{"formula": "tin telluride (SnTe5)", "sg": "P2/m, #10", "xc": "r2SCAN+U+rVV10", "ρ_calc [g/cm^3]": 6.51, "E_hull (compound itself excluded from the hull) [meV per atom]": 42, "electronic DOS g(E_F) [per eV per atom]": 0.40}
{"formula": "strontium palladium platinum phosphide (Sr4Pd5PtP6)", "sg": "Immm, #71", "xc": "r2SCAN meta-GGA", "ρ_calc [g/cm^3]": 6.88, "E_hull (compound itself excluded from the hull) [meV per atom]": 24, "atomization energy per atom [eV per atom]": 4.37, "electronic DOS g(E_F) [per eV per atom]": 0.31}
{"formula": "SrV2O5", "sg": "Pmmn", "xc": "r2SCAN meta-GGA", "ρ_calc [g/cm^3]": 4.21, "E_hull (compound itself excluded from the hull) [meV per atom]": 5, "atomization energy per atom [eV per atom]": 6.07}
{"formula": "strontium praseodymium indium selenide (Sr2PrInSe5)", "sg": "Cmc2_1, #36", "xc": "r2SCAN+rVV10", "ρ_calc [g/cm^3]": 5.39, "E_hull (compound itself excluded from the hull) [meV per atom]": 28}